When ordered CdAs1.25P0.75 [P1, no. 1] is calculated with HSEsol, the computed electronic band gap is 1.8 eV.